DFT results

Crystal, Space group, Case, Method, Remark, ²⁹Si isotropic hf coupling (A_xx + A_yy + A_zz)/3 [MHz], A_dip(²⁹Si) (A∥ = A_iso + 2A_dip) [MHz]
4H-SiC, P63mc, "Ti on Si's site next to interstitial H, 4H polytype, charge 0, spin 1/2, on the quasi-cubic site of Si, about Cs symmetry, nucleus: Si with 4 C at 1.83 to 1.90 Å, 3.16 Å from the atom with the most spin, mean of 2 alike", DD-PBE0 on HSE06 geometries, this charge is never the stable one; the isotropic part lacks core polarization, -11.1, -0.81
diamond cubic Si, Fd-3m, "Ge on Si's site next to Te on Si's site, charge +1, spin 1/2, about C3v symmetry, nucleus: Si with 3 Si at 2.33 to 2.34 Å and 1 Te at 2.64 Å, 4.39 Å from the atom with the most spin, mean of 3 alike", PBEsol on HSE06 geometries, probably depends on the cell's size; sensitive to the k-mesh; the isotropic part lacks core polarization, -6.67, -7.33